DFT results

1. aqueous [Hg(OH)(H2O)2]⁺, distorted T-shaped, singlet: B3LYP-D4/C-PCM with no outer waters r(Hg-OH) 2.001 Å, shortest Hg–OH2 bond length 2.123 Å, greatest mercury–oxygen bond length to an aqua ligand 2.599 Å